compound & symmetry & system & functional & elastic shear modulus [GPa] & elastic modulus (E) [GPa] \\
\hline
Fe$_2$MnGa & No. 123 & spin-unpolarized & r²SCAN & 107 & 282 \\
VRe$_6$B$_3$ & No. 186 & - & r²SCAN & 168 & 438 \\